Simulation summary

At the r²SCANh level, Ag1 Sb1 Se1 (Pnma) shows an atomic volume of 29.4 Å³ per atom. According to r²SCAN+rVV10, Hf8 N2 O1 (C2/m) has a formation energy per atom of -1.31 eV atom⁻¹. According to r²SCAN+rVV10, Hf2 O1 (P$\bar{3}$1m) has a modulus of elasticity in shear of 115 GPa and a tensile modulus of 288 GPa. According to DFT (r2SCAN), RbSr2Nb3O10 (P4/mbm) has a modulus of elasticity in shear of 37 GPa and a tensile modulus of 98 GPa. At the hybrid DFT (HSE06) level, AgMgInSe3 (C2221) shows an atomic volume of 27.6 Å³ per atom. According to hybrid DFT (HSE06), Be1 Ge2 N4 Zn1 (I$\bar{4}$) has a net spin moment of 0.00 μ_B/atom. At the DFT (r2SCAN) level, Be3 Ta2 (P$\bar{3}$m1) shows a bulk modulus B of 174 GPa. At the r²SCAN+U level, Ba1 Cu8 F32 Sr7 (I422) shows a calculated band gap of 3.71 eV.